Calculated properties

Calculations on 1T-niobium disulphide with r2SCAN+rVV10 yield a density of states within about 0.2 eV of the Fermi level of 0.596 states/eV per atom and a mean Fermi velocity of 4.550 10⁵ m/s.